First-principles data

Ir adatom on Cu(110)
functional: PBEsol
remark: the same calculation in r2SCAN+rVV10 missed its lab check on metal adatoms; the adatom is metastable, as it's lower once it enters or rearranges the surface
adatom adsorption energy E_ads (gas-phase atom as zero, negative if bound): -6.329 eV